Computed values

| compound | system | functional | remark | reaction energy for uptake of the ligand [eV] |
|---|---|---|---|---|
| α-AlF3(01-12) at its fivefold site | reaction AlH* + F* + H2(g) → AlH2* + HF(g) at a top Al atom (originally bonded to 5 F), 1.92 nm² cell | rev-vdW-DF2//r²SCAN+rVV10 | not checked against measurements; a state may be metastable | 2.14 |
| fluorinated α-Al2O3(0001), θ(F) = 10.2 nm⁻² | reaction Al* + F* + C2H6(g) → Al(C2H5)* + HF(g) at a top Al atom (originally bonded to 3 F and 3 O), on a reconstructed surface, cell area 1.37 nm² | HSE06-D3(BJ)//r²SCAN+rVV10 | not checked against measurements; a state may be metastable; the starting site has a lower form; the surface has many rebuilt forms, and lower ones may exist | 1.70 |